Calculated properties

Crystal	Symmetry	System	Method	E_vac − E_CBM [eV]
magnesium sulfide (MgS)	P42/mnm	(1 0 1) surface plane, 10.5 Å thick	DFT (LDA)	3.29
barium phosphide (Ba5P4)	Cmce	(0 0 1) surface plane, 8.3 Å thick	DFT (r2SCAN)	1.07
barium strontium chromium fluoride (BaSr2CrF8)	P-1	(1 1 0) surface plane, 3.5 Å thick	DFT-PBEsol	2.51
cadmium zinc selenide (CdZn2Se3)	Cc	(0 1 0) surface plane, 18.4 Å thick	DFT (LDA)	4.72